SnSi7 [Pm], on the lattice of GeSi7
functional: DFT-PBEsol
calculated energy band gap: 0.00 eV

1T-MnSe2 [P-3m1, No. 164], ε_biax = +2.25% in the (0001) plane, all other strains zero
functional: PBEsol+DMFT
calculated energy band gap: 0.00 eV

SiC [P-6m2, No. 187], -1% uniaxial deformation along [0001]
functional: evGW0@r²SCAN
calculated energy band gap: 2.60 eV
lab value: unstrained SiC (4H, P63mc): band gap 3.26 eV (below 5 K)

K2Sn2Se5O [P1, No. 1]
functional: DFT-HSE06
calculated energy band gap: 2.27 eV